First-principles data

| formula | symmetry | method | result |
|---|---|---|---|
| ZnCa26F54 | Fm-3m | hybrid DFT (HSE06) | calculated VBM–CBM gap 8.8 eV |
| MnCo3Ga2 | Cmmm | DFT (r2SCAN) | cell volume per atom 12 Å³ per atom |
| In2SrS4 | Pnma | r2SCAN+rVV10 | ΔH_f -1.3 eV/atom |
| HfLu4N5 | I4/mmm | DFT (r2SCAN) | cell volume per atom 13 Å³ per atom |